Calculated properties

Formula; Space group; Theory; Remark; Aggregate shear-wave velocity V_S [km/s]; Debye characteristic temperature from elastic data [K]
Hg6Se4TeS; No. 8; r²SCAN; -; 1.310; 141.8
SbInO3; No. 62; GGA-PBEsol; -; 2.787; 391.4
Rb2CuAuO4; No. 38; GGA-PBEsol; -; 1.673; 203.6
Zn3PI3; Pm; GGA-PBEsol; -; 1.770; 191.0
ZnCuP2O7; No. 1; r²SCAN; -; 3.393; 508.1
Ti3NbAl2Ru6; No. 12; PET-OMat-S (machine-learned potential); -; 3.490; 474.6
GaNbO4; I-4; GGA-PBEsol; -; 2.573; 295.0
Ag2TaPO6; No. 2; GGA-PBEsol; -; 2.002; 280.5
V4Mn5Os; No. 65; PET-OMat-S (machine-learned potential); -; 3.352; 482.4
NaAuGeSe2; No. 13; GGA-PBEsol; -; 1.399; 160.3
SnSi3CGe3; No. 6; SevenNet-0 (machine-learned potential); -; 2.329; 284.2
LiMg3Sc4Pt4; No. 2; PET-MAD-S 1.6 (machine-learned potential); -; 2.248; 284.9
Ca2RhNiGe2; No. 115; GGA-PBEsol; doubtful: two programs disagree under PBEsol; 1.966; 245.7
Lu3CuAg2O6; No. 12; SevenNet-0 (machine-learned potential); -; 1.907; 257.3
SnCdS2; No. 5; GGA-PBEsol; -; 1.602; 185.9
SrCa2MgO4; No. 65; GGA-PBEsol; -; 4.172; 582.4
CaIn2SiGe; No. 12; PET-MAD-S 1.6 (machine-learned potential); -; 2.436; 276.0
Fe3Ni3Ga2; No. 69; PET-OMat-S (machine-learned potential); doubtful: it relaxed to a cell whose proportions differ from the given one's by over 8%; 2.527; 369.8
Ta2TiFe3Co3Si3; No. 44; PET-OMat-S (machine-learned potential); -; 3.557; 509.9
AlAsO4; No. 65; GGA-PBEsol; -; 5.386; 853.5
Zr4TaAl; No. 38; GGA-PBEsol; -; 1.926; 237.9
TiCrRu4Ir2; No. 65; PET-OMat-S (machine-learned potential); -; 3.280; 451.2
Ba4MgZn3Ge4; No. 121; SevenNet-l3i5 (machine-learned potential); -; 1.655; 180.1
Rb4Au2HCl; No. 10; GGA-PBEsol; -; 1.164; 117.3